| formula | case | theory | remark | result |
|---|---|---|---|---|
| gaseous Ir(OAc)3 | name: tris(acetato)iridium | binary-encounter-Bethe (BEB) theory on Hartree-Fock orbitals with an ωB97M-V threshold | not checked against measurements; Hartree-Fock's electronic state may differ from DFT's | σ_max (total electron-impact ionization) 25.3 Å²; electron energy E_max at peak ionization cross section 91 eV |
| gaseous HfCl(NH2)3 | name: triamidochlorohafnium | binary-encounter-Bethe (BEB) theory on Hartree-Fock orbitals with an ωB97M-V threshold | not checked against measurements; Hartree-Fock's electronic state may differ from DFT's | σ_max (total electron-impact ionization) 14.8 Å²; electron energy E_max at peak ionization cross section 76 eV |
| gaseous Sc(NH2)3 | name: triamidoscandium | binary-encounter-Bethe (BEB) theory on Hartree-Fock orbitals with an ωB97M-V threshold | not checked against measurements; Hartree-Fock's electronic state may differ from DFT's | σ_max (total electron-impact ionization) 11.6 Å²; electron energy E_max at peak ionization cross section 76 eV |
| gaseous AlH2(PH3) | name: dihydrido(phosphine)aluminium | binary-encounter-Bethe (BEB) theory on Hartree-Fock orbitals with an ωB97M-V threshold | not checked against measurements | σ_max (total electron-impact ionization) 9.52 Å²; electron energy E_max at peak ionization cross section 53 eV |
| gaseous GaMe2(nBu) | name: butyldimethylgallium | binary-encounter-Bethe (BEB) theory on Hartree-Fock orbitals with an ωB97M-V threshold | not checked against measurements | σ_max (total electron-impact ionization) 19.7 Å²; electron energy E_max at peak ionization cross section 74 eV |
| gaseous NiOBr | name: bromooxonickel | binary-encounter-Bethe (BEB) theory on Hartree-Fock orbitals with an ωB97M-V threshold | not checked against measurements; its ionization threshold is unsure; Hartree-Fock's electronic state may differ from DFT's | σ_max (total electron-impact ionization) 7.92 Å²; electron energy E_max at peak ionization cross section 76 eV |
| gaseous AlCl2(NH2) | name: amidodichloroaluminium | binary-encounter-Bethe (BEB) theory on Hartree-Fock orbitals with an ωB97M-V threshold | not checked against measurements | σ_max (total electron-impact ionization) 11.1 Å²; electron energy E_max at peak ionization cross section 71 eV |
| gaseous WMe3 | name: trimethyltungsten | binary-encounter-Bethe (BEB) theory on Hartree-Fock orbitals with an ωB97M-V threshold | not checked against measurements; Hartree-Fock's electronic state may differ from DFT's | σ_max (total electron-impact ionization) 15.1 Å²; electron energy E_max at peak ionization cross section 69 eV |
| gaseous IrCp(CO)(py) | name: carbonyl(cyclopentadienyl)(pyridine)iridium | binary-encounter-Bethe (BEB) theory on Hartree-Fock orbitals with an ωB97M-V threshold | not checked against measurements; Hartree-Fock's electronic state may differ from DFT's | σ_max (total electron-impact ionization) 32.2 Å²; electron energy E_max at peak ionization cross section 76 eV |
| gaseous MoBr2(CO) | name: dibromo(carbonyl)molybdenum | binary-encounter-Bethe (BEB) theory on Hartree-Fock orbitals with an ωB97M-V threshold | not checked against measurements; Hartree-Fock's electronic state may differ from DFT's | σ_max (total electron-impact ionization) 15.1 Å²; electron energy E_max at peak ionization cross section 68 eV |
| gaseous Sn(OH)(OiPr) | name: hydroxo(isopropoxo)tin | binary-encounter-Bethe (BEB) theory on Hartree-Fock orbitals with an ωB97M-V threshold | not checked against measurements | σ_max (total electron-impact ionization) 14.7 Å²; electron energy E_max at peak ionization cross section 78 eV |
| gaseous ZrF4(C2H4) | name: (ethylene)tetrafluorozirconium | binary-encounter-Bethe (BEB) theory on Hartree-Fock orbitals with an ωB97M-V threshold | not checked against measurements; Hartree-Fock's electronic state may differ from DFT's | σ_max (total electron-impact ionization) 11.3 Å²; electron energy E_max at peak ionization cross section 106 eV |
| gaseous MoCl5(NMe3) | name: pentachloro(trimethylamine)molybdenum | binary-encounter-Bethe (BEB) theory on Hartree-Fock orbitals with an ωB97M-V threshold | not checked against measurements; its ionization threshold is unsure; Hartree-Fock's electronic state may differ from DFT's | σ_max (total electron-impact ionization) 29.5 Å²; electron energy E_max at peak ionization cross section 74 eV |
| gaseous TiF2(OH) | name: difluoro(hydroxo)titanium | binary-encounter-Bethe (BEB) theory on Hartree-Fock orbitals with an ωB97M-V threshold | not checked against measurements; Hartree-Fock's electronic state may differ from DFT's | σ_max (total electron-impact ionization) 6.63 Å²; electron energy E_max at peak ionization cross section 111 eV |
| gaseous Ru(dmbd)(CO)3 | name: tricarbonyl(2,3-dimethylbutadiene)ruthenium | binary-encounter-Bethe (BEB) theory on Hartree-Fock orbitals with an ωB97M-V threshold | not checked against measurements; Hartree-Fock's electronic state may differ from DFT's | σ_max (total electron-impact ionization) 26.4 Å²; electron energy E_max at peak ionization cross section 83 eV |
| gaseous Ru(OMe)2 | name: dimethoxoruthenium | binary-encounter-Bethe (BEB) theory on Hartree-Fock orbitals with an ωB97M-V threshold | not checked against measurements; Hartree-Fock's electronic state may differ from DFT's | σ_max (total electron-impact ionization) 13.5 Å²; electron energy E_max at peak ionization cross section 85 eV |
| gaseous MgCl(OMe) | name: chloro(methoxo)magnesium | binary-encounter-Bethe (BEB) theory on Hartree-Fock orbitals with an ωB97M-V threshold | not checked against measurements | σ_max (total electron-impact ionization) 10.5 Å²; electron energy E_max at peak ionization cross section 71 eV |
| gaseous In(NCO) | name: (isocyanato)indium | binary-encounter-Bethe (BEB) theory on Hartree-Fock orbitals with an ωB97M-V threshold | not checked against measurements | σ_max (total electron-impact ionization) 8.23 Å²; electron energy E_max at peak ionization cross section 85 eV |
| gaseous HfCpH2 | name: (cyclopentadienyl)dihydridohafnium | binary-encounter-Bethe (BEB) theory on Hartree-Fock orbitals with an ωB97M-V threshold | not checked against measurements; Hartree-Fock's electronic state may differ from DFT's | σ_max (total electron-impact ionization) 16.3 Å²; electron energy E_max at peak ionization cross section 68 eV |
| gaseous SnMe3I | name: iodotrimethyltin | binary-encounter-Bethe (BEB) theory on Hartree-Fock orbitals with an ωB97M-V threshold | not checked against measurements | σ_max (total electron-impact ionization) 18.4 Å²; electron energy E_max at peak ionization cross section 62 eV |
| gaseous AlCl3 | name: aluminium trichloride | binary-encounter-Bethe (BEB) theory on Hartree-Fock orbitals with an ωB97M-V threshold | not checked against measurements | σ_max (total electron-impact ionization) 11.3 Å²; electron energy E_max at peak ionization cross section 70 eV |
| gaseous In(vinyl) | name: vinylindium | binary-encounter-Bethe (BEB) theory on Hartree-Fock orbitals with an ωB97M-V threshold | not checked against measurements | σ_max (total electron-impact ionization) 9.69 Å²; electron energy E_max at peak ionization cross section 67 eV |
| gaseous Sc(OH)3 | name: trihydroxoscandium | binary-encounter-Bethe (BEB) theory on Hartree-Fock orbitals with an ωB97M-V threshold | not checked against measurements; Hartree-Fock's electronic state may differ from DFT's | σ_max (total electron-impact ionization) 8.78 Å²; electron energy E_max at peak ionization cross section 93 eV |
| gaseous OsF6 | name: osmium hexafluoride | binary-encounter-Bethe (BEB) theory on Hartree-Fock orbitals with an ωB97M-V threshold | not checked against measurements; its ionization threshold is unsure; Hartree-Fock's electronic state may differ from DFT's | σ_max (total electron-impact ionization) 8.88 Å²; electron energy E_max at peak ionization cross section 130 eV |
| gaseous SnFCl | name: chlorofluorotin | binary-encounter-Bethe (BEB) theory on Hartree-Fock orbitals with an ωB97M-V threshold | - | σ_max (total electron-impact ionization) 7.55 Å² |
| gaseous SH(NEt2) | name: (diethylamido)hydridosulfur | binary-encounter-Bethe (BEB) theory on Hartree-Fock orbitals with an ωB97M-V threshold | not checked against measurements | σ_max (total electron-impact ionization) 16.7 Å²; electron energy E_max at peak ionization cross section 73 eV |
| gaseous MoCl2(OH) | name: dichloro(hydroxo)molybdenum | binary-encounter-Bethe (BEB) theory on Hartree-Fock orbitals with an ωB97M-V threshold | not checked against measurements; Hartree-Fock's electronic state may differ from DFT's | σ_max (total electron-impact ionization) 12.0 Å²; electron energy E_max at peak ionization cross section 77 eV |
| gaseous Ni(C2Me2)(CO)2 | name: (2-butyne)dicarbonylnickel | binary-encounter-Bethe (BEB) theory on Hartree-Fock orbitals with an ωB97M-V threshold | not checked against measurements; its ionization threshold is unsure; Hartree-Fock's electronic state may differ from DFT's | σ_max (total electron-impact ionization) 17.3 Å²; electron energy E_max at peak ionization cross section 92 eV |
| gaseous Nb(OEt)3 | name: triethoxoniobium | binary-encounter-Bethe (BEB) theory on Hartree-Fock orbitals with an ωB97M-V threshold | not checked against measurements; Hartree-Fock's electronic state may differ from DFT's | σ_max (total electron-impact ionization) 25.8 Å²; electron energy E_max at peak ionization cross section 78 eV |
| gaseous GeMe3(NMe2) | name: (dimethylamino)trimethylgermane | binary-encounter-Bethe (BEB) theory on Hartree-Fock orbitals with an ωB97M-V threshold | not checked against measurements | σ_max (total electron-impact ionization) 20.0 Å²; electron energy E_max at peak ionization cross section 72 eV |
| gaseous WBr5 | name: tungsten pentabromide | binary-encounter-Bethe (BEB) theory on Hartree-Fock orbitals with an ωB97M-V threshold | not checked against measurements; its ionization threshold is unsure; Hartree-Fock's electronic state may differ from DFT's | σ_max (total electron-impact ionization) 23.2 Å²; electron energy E_max at peak ionization cross section 64 eV |
| gaseous IrCp(thf) | name: (cyclopentadienyl)(tetrahydrofuran)iridium | binary-encounter-Bethe (BEB) theory on Hartree-Fock orbitals with an ωB97M-V threshold | not checked against measurements; Hartree-Fock's electronic state may differ from DFT's; a ground state's spin is unsure | σ_max (total electron-impact ionization) 30.6 Å²; electron energy E_max at peak ionization cross section 72 eV |